DFT results

Within harmonic transition-state theory on r2SCAN+rVV10//rev-vdW-DF2, the dissociation of adsorbed CH₂CHCCH into adsorbed CH₂CHCC and H on Mo(321) (remark: the same calculation in rev-vdW-DF2 missed its lab check on barriers) is found to have a log10 of the forward rate constant in s⁻¹ at 200 °C of 5.5, a log10 of the forward rate constant in s⁻¹ at 300 °C of 6.9, a log10 of the forward rate constant in s⁻¹ at 400 °C of 7.9, a log10(k_rev/s⁻¹) at 300 °C, per site at unit coverages of 4.1 and a log10 of the reactive sticking probability at 300 °C of 0.0.
Within transition-state theory on r2SCAN+rVV10, RuO4 adsorbed on a full inhibitor layer of 1,3-dimethylimidazol-2-ylidene (bound by IMe → C5H7N2* + ½ H2; 3.8 per nm²) on bare ruthenium(0001) (1.57 nm² cell) (remark: not checked against measurements; the adsorbed precursor is ionized, so this holds only at about one per cell; with estimated vibrations) is found to have an Arrhenius activation energy of molecular desorption at 250 °C of 2.08 eV, a log10 of the pre-exponential factor for molecular desorption in s⁻¹ at 250 °C of 15.4, a lg(k_des/s⁻¹), molecular desorption, T = 150 °C of -9.4, a lg(k_des/s⁻¹), molecular desorption, T = 250 °C of -4.6 and a lg(k_des/s⁻¹), molecular desorption, T = 350 °C of -1.4.
the gas-phase EI fragmentation MnBr₂ + e⁻ → [MnBr]⁺ + Br + 2e⁻ was studied in B2GP-PLYP-D3(BJ)//ωB97X-D3(BJ) (remark: not checked against measurements), where its minimum energy thermochemically required for the reaction at 0 K equals 11.64 eV.
Within HSE06, Pd substitutional at the Mo site of freestanding single-layer 2H-MoS₂ (remark: may be a broken-symmetry spin state; such sites, shapes and spins missed their lab check) is found to have a total magnetic moment (spin only) in charge state -2 of 0.0 Bohr magnetons.
The reaction O-[C3H9Si]* + Si2Cl6 → O-Si(SiCl3)Cl2* + [C3H9Si]Cl at a full inhibitor layer of (dimethylamino)trimethylsilane (bound by SiMe3(NMe2) + H* → SiC3H9* + C2H7N; 0.7 per nm²) on methylated amorphous SiO2 (a model of SiOCH), with 2.8 Si-CH3 and 1.4 OH per nm² (1.45 nm² cell, gas at 10 Pa) was studied in transition-state theory on rev-vdW-DF2//r2SCAN+rVV10 (remark: not checked against measurements; an unconfirmed saddle; one patch of a glass that a learned potential made; the slab may have a lower form; with estimated vibrations), where its log10 of the rate constant from the adsorbed state in s⁻¹ at 400 °C equals -5.9.
CFCl⁻ formation by electron attachment to gas-phase CFClBr with loss of a neutral bromine atom was studied in r2SCAN-D4//ωB97X-D3(BJ) (remark: not checked against measurements), where its minimum energy thermochemically required for the reaction at 0 K equals 0.93 eV.
Within r²SCAN, an In atom (with a share of the trapped electrons; neighbours O at 2.09, 2.16, 2.26 and 2.30 Å; nearest metal Ga at 2.59 Å; 3.62 Å from the defect) at an O vacancy holding one H (charge -1; as H on metal; the missing O was bonded to 2 Ga and 1 Zn; nearest metals Zn at 1.7 Å, Ga at 1.8 Å, Ga at 2.6 Å, Zn at 2.9 Å and In at 3.2 Å) in amorphous In-Ga-Zn oxide (In:Ga:Zn = 2:1:2) (remark: such values missed their lab check, which had only other elements; a learned potential made the glass; it may ionize in a larger cell; metals trap two of the electrons, and in HSE06 such forms are almost never as stable as charge +1; includes a lasting rearrangement of the glass) is found to have an indium-115 quadrupolar coupling C_Q of 188 MHz and an asymmetry parameter of the nuclear quadrupole interaction of 0.35.
the gas-phase DEA pathway of SeH(SiH₃) with SeH⁻ as the ionic fragment and SiH₃ as the neutral fragment was studied in PBE0-D3(BJ)//ωB97X-D3(BJ) (remark: not checked against measurements), where its minimum energy thermochemically required for the reaction at 0 K equals 1.09 eV.
charge-compensated Al/Sc co-doped polar orthorhombic HfO₂ (Pca2_1) with Al on 6.25% and Sc on 6.25% of cation sites and vacancies on 3.12% of O sites (stress-free, one quasi-random Hf28Al2Sc2O62 cell, uniform polarization reversal with oxygen crossing the cation planes, through Pbcm) was studied in HSE06 on r2SCAN+rVV10 geometries, where its calculated band gap E_g (at the transition state) equals 4.94 eV.
Within LAK on r2SCAN geometries, an In atom (bonded to 6 O; 2.70 Å from the defect) at interstitial H (charge +1; as a hydroxyl; nearest metals Zn at 2.4 Å, Zn at 2.6 Å, In at 2.7 Å, In at 2.7 Å and In at 2.8 Å) in In-Ga-Zn oxide (amorphous, 2:2:1 metal atomic ratio) (remark: such values missed their lab check, which had only other elements; a learned potential made the glass) is found to have an indium-115 quadrupolar coupling C_Q of -149 MHz.
Within HSE06, Ta-for-Hf substitution in a freestanding 1T-phase HfSe₂ monolayer (remark: such values missed their lab check) is found to have a (0/+) charge transition level above the VBM of 0.77 eV, a (0/+) charge transition level below the CBM of 0.59 eV, a vacuum-referenced (+1/0) charge transition level of -5.37 eV, a (−/0) charge transition level above the VBM of 1.24 eV, a (−/0) charge transition level below the CBM of 0.12 eV and a vacuum-referenced (0/-1) charge transition level of -4.90 eV.
Within r2SCAN+rVV10, vacancy-compensated Sc-doped Pca2₁ Hf₀.₅Zr₀.₅O₂, Sc on 6.25% of cation sites and vacancies on 1.56% of O sites (stress-free, one quasi-random Hf15Zr15Sc2O63 cell, uniform polarization reversal with oxygen crossing the cation planes, through Pbcm) is found to have a volume per cation at the transition state of 32.82 Å³ and a calculated band gap E_g (at the transition state) of 3.83 eV.